Computed values

## TiV₄AlC₂ (space group P6̄m2)
r2SCAN results
electronic DOS in a window of about ±0.2 eV centered on the Fermi energy: 0.849 states/eV per atom

## YNiMnZn (space group R3m)
vdW-DF-C09 results
electronic DOS in a window of about ±0.2 eV centered on the Fermi energy: 0.690 states/eV per atom
mean carrier speed at the Fermi energy: 2.800 10⁵ m/s
spin polarization near the Fermi level: -22.56 %
largest local spin magnetic moment μ_spin: 3.126 μ_B

## Ti₂CoPb (space group F4̄3m), on the lattice of Ti2CoAl
r2SCAN results
electronic DOS in a window of about ±0.2 eV centered on the Fermi energy: 0.213 states/eV per atom
mean carrier speed at the Fermi energy: 2.320 10⁵ m/s
spin polarization near the Fermi level: 99.75 %
largest local spin magnetic moment μ_spin: 1.547 μ_B

## ZrVW₂ (space group P4/mmm), on the lattice of NbVW2
PBEsol results
electronic DOS in a window of about ±0.2 eV centered on the Fermi energy: 1.100 states/eV per atom
mean carrier speed at the Fermi energy: 4.745 10⁵ m/s
directionally averaged bare plasma frequency: 7.722 eV
bare in-plane plasma frequency ωp,ab: 7.873 eV
Drude ħω_p (c-axis component): 7.410 eV
direction-averaged ρλ: 5.079 10⁻¹⁶ Ω m²

## Sc₂Ru₃Sn (space group Cmmm)
r2SCAN results
electronic DOS in a window of about ±0.2 eV centered on the Fermi energy: 0.634 states/eV per atom
directionally averaged bare plasma frequency: 4.862 eV
direction-averaged ρλ: 11.73 10⁻¹⁶ Ω m²

## W₂Al₃ (space group P4/m)
HSE06 results
electronic DOS in a window of about ±0.2 eV centered on the Fermi energy: 0.460 states/eV per atom

## Ti₄WRu (space group P4/mmm)
rev-vdW-DF2 results
electronic DOS in a window of about ±0.2 eV centered on the Fermi energy: 1.485 states/eV per atom

## LiGaSn (space group Fmmm)
HSE06 results
electronic DOS in a window of about ±0.2 eV centered on the Fermi energy: 0.201 states/eV per atom

## Cu₂PS₄ (space group I4̄2m), +2.4% biaxial strain in the (001) plane
r²SCAN+D3(BJ)-ATM results
electronic DOS in a window of about ±0.2 eV centered on the Fermi energy: 0.912 states/eV per atom
strain energy Es: 0.818 meV per atom
mean biaxial stress (tension positive): 0.234 GPa

## NbCo₄Ga (space group F4̄3m)
r2SCAN results
electronic DOS in a window of about ±0.2 eV centered on the Fermi energy: 1.078 states/eV per atom
polycrystalline shear modulus in the Voigt-Reuss-Hill approximation: 91.07 GPa
E_VRH: 242.6 GPa
elastic stiffness constant C11: 341.1 GPa
elastic stiffness constant C12: 189.9 GPa
elastic stiffness constant C44: 103.1 GPa

## ScPd₆Sb (space group P4/mmm)
optB88-vdW results
electronic DOS in a window of about ±0.2 eV centered on the Fermi energy: 0.353 states/eV per atom

## CrMn2Ni (space group Fm-3m)
optPBE-vdW results
remark: doubtful
electronic DOS in a window of about ±0.2 eV centered on the Fermi energy: 1.192 states/eV per atom
mean carrier speed at the Fermi energy: 2.054 10⁵ m/s
spin polarization near the Fermi level: -44.38 %
largest local spin magnetic moment μ_spin: 2.638 μ_B